r2SCAN+rVV10 gives the etch step (*Si)(*SiH)2SiF + HF(g) + NH3(g) → (*Si)(*SiH)SiF2 + *SiH2 + NH3(g) (HF breaking the Si-Si chain bond, with NH3 as the proton's relay) on H-terminated Si(110) (one H per surface Si atom) (in-plane cell area of 1.25 nm²) a zero-point energy term ΔZPE in the reaction barrier from the adsorbed state of -0.11 eV, a ZPE correction to the transition-state energy relative to the separated reactants of 0.05 eV, a ΔZPE for co-adsorption of both molecules prior to reaction of 0.16 eV and a zero-point energy correction to the reaction energy from separated reactants to separated products of 0.04 eV.